Computed values

With harmonic transition-state theory on r2SCAN+rVV10//rev-vdW-DF2, we obtain for the reaction HCHO* → CH2* + O* on Rh(111) precovered with 1.9 (Cp) per nm² (1.57 nm² cell) (remark: the same calculation in rev-vdW-DF2 missed its lab check on clean surfaces' barriers; any barrier to entering the layer is left out; the slab's lower magnetic state isn't used) a log10 of the reaction probability per collision from the gas (300 °C, if the layer doesn't block it) of -1.9. Calculations on the reaction Mo(N(CH3)2)4* → Mo(N(CH3)2)3* + N(CH3)2* on Mo(110) precovered with 5.7 CH3 per nm² (slab cell with a surface area of 1.75 nm²) with harmonic transition-state theory on rev-vdW-DF2 (remark: this method missed its lab check on clean surfaces' barriers; any barrier to entering the layer is left out; may be too fast, as any rise to the separated fragments isn't counted) yield a log10 of the reaction probability per collision from the gas (300 °C, if the layer doesn't block it) of -9.7.